scission of surface-bound CCHCHCCHCO into surface-bound CHCCHCHC and CO on Ir(111) by rev-vdW-DF2 (remark: this method missed its lab check) → forward activation barrier from the adsorbed reactant 0.47 eV
the reaction SiCl3F* → SiCl2F* + Cl* on Ru/Si-terminated CsCl-type RuSi(110) by r2SCAN+rVV10//rev-vdW-DF2 (remark: the same calculation in rev-vdW-DF2 missed its lab check; DFT didn't follow the whole path) → forward activation barrier from the adsorbed reactant 0.65 eV, apparent activation barrier, referenced to the gas-phase reactant 0.17 eV
the reaction cyclo[CCHCHCHCH]* → CHCHCHCHC* on Si-terminated ZrSi2(021) (axes c < a < b) by rev-vdW-DF2 (remark: this method missed its lab check) → forward activation barrier from the adsorbed reactant 0.97 eV
elementary step CH3F* + * → CH3* + F* on Mo(321) by rev-vdW-DF2 (remark: this method missed its lab check) → forward activation barrier from the adsorbed reactant 0.37 eV, apparent activation barrier, referenced to the gas-phase reactant -0.12 eV
reaction Sc(CH3NC(CH3)NCH2)(Me-amd)* → Sc(Me-amd)* + CH3NC(CH3)NCH2* on Al/Sc-terminated Al3Sc(111), Me-amd: N,N'-dimethylacetamidinate by rev-vdW-DF2 (remark: this method missed its lab check) → forward activation barrier from the adsorbed reactant 0.91 eV
elementary step CH3CH2CH2CH3* + * → CH3CH2CH2CH2* + H* on Co(0001) by rev-vdW-DF2 (remark: this method missed its lab check) → forward activation barrier from the adsorbed reactant 0.87 eV, apparent activation barrier, referenced to the gas-phase reactant 0.42 eV
cyclo[C(CHCH2)CCCHCH](ads) → cyclo[C(CHCH)CCCHCH](ads) + H(ads) over Si-terminated NiSi2 (111) by RPBE//rev-vdW-DF2 → forward activation barrier from the adsorbed reactant 1.11 eV
reaction C2* → 2 C* on Si-terminated IrSi(011) (axes b < a < c) by r2SCAN+rVV10//rev-vdW-DF2 (remark: the same calculation in rev-vdW-DF2 missed its lab check; a lower path, on which other bonds change too, may exist) → forward activation barrier from the adsorbed reactant 2.77 eV
surface reaction C2(ad) → 2 C(ad) on the Mo3Si(110) slab terminated by Si atoms by r2SCAN+rVV10//rev-vdW-DF2 (remark: the same calculation in rev-vdW-DF2 missed its lab check) → forward activation barrier from the adsorbed reactant 1.89 eV
the reaction CH2C(N)CH2O* → CH2C(N)CHO* + H* on Cu(111) by r2SCAN+rVV10//rev-vdW-DF2 (remark: the same calculation in rev-vdW-DF2 missed its lab check) → forward activation barrier from the adsorbed reactant 1.03 eV
CH3C(CH3)CH3* → CH3C(CH2)CH3* + H* on the Mo/N-terminated β-Mo2N(001) surface by optB88-vdW//rev-vdW-DF2 (remark: the same calculation in rev-vdW-DF2 missed its lab check) → forward activation barrier from the adsorbed reactant 0.46 eV
reaction Hacac* → acac* + H* on Al-terminated θ-CuAl2(001), Hacac: acetylacetone (enol), acac: acetylacetonate by RPBE//rev-vdW-DF2 → forward activation barrier from the adsorbed reactant 0.40 eV, apparent activation barrier, referenced to the gas-phase reactant -0.36 eV